| formula | theory | remark | reaction energy for separately adsorbed reactants and products [eV] |
|---|---|---|---|
| the reaction CH3CCH* → CH3CC* + H* on Ru(10-11) | optB88-vdW//rev-vdW-DF2 | not checked against measurements | -0.33 |